Calculated properties

An H atom (of a hydroxyl; nearest O at 0.992 and 1.69 Å; its O has Ga at 1.93 Å (which has 3 O), In at 2.62 Å (6 O)) at interstitial H (charge -1; as a hydroxyl; nearest metals Ga at 2.2 Å, Zn at 2.3 Å, Ga at 2.7 Å, Ga at 2.7 Å and In at 3.0 Å) in amorphous InGaZnO4 was studied in HSE06 on r2SCAN geometries (remark: such values missed their lab check, which had only other elements; a learned potential made the glass; metals trap two of the electrons, and in HSE06 such forms are almost never as stable as charge +1), where its quadrupolar coupling C_Q(²H) equals 0.217 MHz and its quadrupolar asymmetry parameter η_Q equals 0.07.